Simulation summary

| Crystal | Functional | Remark | E_segr vs the same defect in bulk WSi₂ (<0 = bound) [eV] |
|---|---|---|---|
| diffusion of the pair of substitutional C and a vacancy on Si sites along the (211) twin boundary in C11b WSi2 | RPBE | not checked against measurements | -1.08 |